First-principles data

| Crystal | Space group | System | Method | Remark | Isotropic ¹⁷O hyperfine constant A_iso [MHz] | Axial component of the ¹⁷O hyperfine tensor, (A∥ − A_iso)/2 [MHz] | ¹⁷O quadrupole coupling constant [MHz] | N↑ − N↓ in the atom's Voronoi cell [electrons] |
|---|---|---|---|---|---|---|---|---|
| alpha-quartz SiO2 | P3221 | vacancy of Si, charge -3, spin 1/2, about C1 symmetry, nucleus: O with 1 Si at 1.61 Å, with the most spin | PBEsol on HSE06 geometries | HSE06, which gave the structure, may spread the hole too far | -49.2 | -86.0 | -8.87 | 0.578 |
| HfO2 | Pca21 | interstitial O, charge +1, spin 1/2, about C1 symmetry, nucleus: O with 3 Hf at 2.06 to 2.15 Å, 2.55 Å from the atom with the most spin | PBEsol on HSE06 geometries | this charge is never the stable one; the electron may be partly the host's own | -7.00 | -8.13 | 2.22 | 0.051 |